Computed values

| formula | case | theory | remark | result |
|---|---|---|---|---|
| gaseous In(nacnac) | nacnac: N,N'-dimethyl-2,4-pentanediiminato | PBE0-D3(BJ) | - | magnitude of the dipole moment 2.07 D; orbital energy of the HOMO -5.49 eV; calculated ΔE_HOMO-LUMO 4.69 eV; zero-point correction 507.1 kJ/mol; S° at T = 298 K 450 J/(mol K); calculated harmonic wavenumber of the strongest IR absorption band 1621 1/cm |
| gaseous CoH2Cl | name: chlorodihydridocobalt | ωB97M-V without VV10//ωB97X-D3(BJ) | a ground state's spin is unsure; a species has a lower, rearranged form | magnitude of the dipole moment 3.46 D |
| gaseous Si(NH2)3 | name: triamidosilicon | ωB97M-V without VV10//ωB97X-D3(BJ) | - | magnitude of the dipole moment 0.25 D |
| gaseous Ga(PH3) | name: (phosphine)gallium | ωB97M-V without VV10//ωB97X-D3(BJ) | - | magnitude of the dipole moment 1.90 D |
| gaseous WHCl5 | - | ωB97X-D3(BJ) | - | permanent electric dipole moment (μ) 0.90 D |
| gaseous AlCpMe2 | name: (cyclopentadienyl)dimethylaluminium | ωB97M-V without VV10//ωB97X-D3(BJ) | - | magnitude of the dipole moment 1.04 D |
| gaseous Ag(dmamp) | dmamp: 1-dimethylamino-2-methyl-2-propoxo | PBE0-D3(BJ) | - | magnitude of the dipole moment 4.85 D; orbital energy of the HOMO -5.61 eV; calculated ΔE_HOMO-LUMO 3.58 eV; zero-point correction 521.6 kJ/mol; S° at T = 298 K 440 J/(mol K); calculated harmonic wavenumber of the strongest IR absorption band 2978 1/cm |
| gaseous ZrPhCl3 | name: trichloro(phenyl)zirconium | ωB97M-V without VV10//ωB97X-D3(BJ) | - | magnitude of the dipole moment 2.48 D |
| gaseous AlCpCl2 | - | PBE0-D3(BJ) | - | μ_D 4.01 D; E(HOMO) -7.51 eV; calculated E_LUMO − E_HOMO 6.57 eV; vibrational zero-point energy 230.6 kJ/mol; standard-state entropy at 298 K 393 J/(mol K) |
| gaseous SiF3(OAc) | - | PBE0-D3(BJ) | - | magnitude of the dipole moment 3.13 D; orbital energy of the HOMO -8.88 eV; calculated ΔE_HOMO-LUMO 8.19 eV; zero-point correction 162.4 kJ/mol; S° at T = 298 K 387 J/(mol K); calculated harmonic wavenumber of the strongest IR absorption band 1260 1/cm |
| gaseous Mn(O2CH) | name: (formato)manganese | ωB97M-V without VV10//ωB97X-D3(BJ) | - | magnitude of the dipole moment 0.17 D |
| gaseous SiH3(NsBu2) | name: (di-sec-butylamino)silane (DSBAS) | ωB97M-V without VV10//ωB97X-D3(BJ) | - | magnitude of the dipole moment 1.33 D |
| an isolated pair of neutral Li and Cr atoms | lowest electronic state found, positive if the Cr end is positive | scalar-relativistic r²SCAN | - | dipole moment at R = 1.3 Å -0.99 D; dipole moment at R = 1.4 Å -0.91 D; dipole moment at R = 1.5 Å -1.03 D; dipole moment at R = 1.6 Å -1.26 D; dipole moment at R = 1.8 Å -1.64 D; dipole moment at R = 2 Å -1.71 D |
| gaseous W((CH3)3CNH)F5 | - | ωB97X-D3(BJ) | - | permanent electric dipole moment (μ) 5.38 D |
| gaseous Hf(OB(OSiH3)2)CpCl2 | - | ωB97X-D3(BJ) | - | permanent electric dipole moment (μ) 3.29 D |
| gaseous MoHCpCl(CO)(NO) | - | ωB97X-D3(BJ) | - | permanent electric dipole moment (μ) 5.06 D |
| gaseous InH2(OiPr) | - | PBE0-D3(BJ) | - | magnitude of the dipole moment 1.56 D; orbital energy of the HOMO -7.33 eV; calculated ΔE_HOMO-LUMO 5.79 eV; zero-point correction 286.9 kJ/mol; S° at T = 298 K 374 J/(mol K); calculated harmonic wavenumber of the strongest IR absorption band 545 1/cm |
| an isolated pair of neutral O and Co atoms | lowest electronic state found, positive if the Co end is positive | scalar-relativistic r²SCAN | - | dipole moment at R = 0.9 Å -1.43 D; dipole moment at R = 1 Å -0.74 D; dipole moment at R = 1.1 Å 0.16 D; dipole moment at R = 1.2 Å 1.12 D; dipole moment at R = 1.3 Å 2.07 D; dipole moment at R = 1.4 Å 2.86 D |
| gaseous Co(OH)2 | name: dihydroxocobalt | ωB97M-V without VV10//ωB97X-D3(BJ) | - | magnitude of the dipole moment 0.01 D |
| two-atom system of uncharged Cu and Ba in free space | lowest electronic state found, positive when Ba carries the partial positive charge | scalar-relativistic r²SCAN | - | dipole moment at R = 2.2 Å 2.20 D; dipole moment at R = 2.4 Å 2.32 D |
| gaseous disilazane | - | ωB97M-V without VV10//ωB97X-D3(BJ) | - | magnitude of the dipole moment 0.91 D; mean static electronic polarizability volume α′ 9.29 Å^3 |
| gaseous Zr(C8H14NO2)2(OtBu)2 (C8H14NO2 has SMILES CC1(C)COC(C(C)(C)[O-])=N1) | from the crystal with space group P21/c, 4 formula units per primitive cell, an ordered model of a disordered crystal | rev-vdW-DF2 | - | net dipole moment 4.44 D; mean Zr-O bond length 2.023 Å; mean Zr-N bond length 2.422 Å |
| gaseous RuCl(CO)4 | name: tetracarbonylchlororuthenium | ωB97M-V without VV10//ωB97X-D3(BJ) | - | magnitude of the dipole moment 3.48 D |
| an isolated pair of neutral Cl and K atoms | lowest electronic state found, positive if the K end is positive | scalar-relativistic r²SCAN | - | dipole moment at R = 1.6 Å 3.00 D; dipole moment at R = 1.8 Å 5.00 D; dipole moment at R = 2 Å 6.41 D; dipole moment at R = 2.2 Å 7.59 D |